DFT results

At the r2SCAN+rVV10 with HSE06 band edges level, BaMoO4(101) covered by BaAl2Te4(100) shows a valence band offset E_v(BaAl2Te4) − E_v(BaMoO4) of 2.57 eV and a conduction band offset E_c(BaAl2Te4) − E_c(BaMoO4) of -0.94 eV.